Calculated properties

monoclinic BiAt in C2/m, #12, substitutional As on the Bi site (As$_{Bi}$) (3-fold site), 1 in 12; LDA; substitution energy E$_{sub}$: 0.23 eV
(1 1 0)-oriented monoclinic CuGaOS surface in P2$_1$/c, #14, 8.9 Å film; rMS-RPBEl (remark: doubtful: it includes the strain energy of another functional's geometry); surface formation energy: 0.19 J/m^2
tetragonal Sc$_2$RhGa$_8$ in P4/mmm, #123; r2SCAN+D3(BJ)-ATM; density of states N(E) averaged over approximately E$_F$ ± 0.4 eV: 0.300 states/eV per atom
(1 1 0)-oriented cubic NbRhCuIn surface in F$\bar{4}$3m, #216, 6.7 Å film; r2SCAN; surface formation energy: 1.76 J/m^2
tetragonal InAl$_4$P$_5$ in I$\bar{4}$, #82; PET-OMat-S (machine-learned potential); volume per atom: 21.8 Å³/atom
hexagonal Cs$_2$Ni$_3$S$_4$ in P6$_3$/mmc, #194, substitutional Br on the S site (Br$_{S}$) (site 1 of 2), 1 in 16; r2SCAN; lattice parameter a: 5.869 Å; lattice parameter c: 15.25 Å; avg. dopant–NN distance (3 neighbors): 2.609 Å; ΔV/V (per-atom volumes): 0.715 %
hexagonal Nb$_2$NiAl$_3$ in P6$_3$/mmc, #194, neutral Al-on-Ni antisite defect (Al$_{Ni}$), 36-atom cell, from the pure elements; PBEsol; defect formation energy: 1.04 eV
tetragonal TiRhPdGa in I$\bar{4}$m2, #119, substitutional Pb on the Ga site (Pb$_{Ga}$), 1 in 8; optB86b-vdW; density of states N(E) averaged over approximately E$_F$ ± 0.4 eV: 0.626 states/eV per atom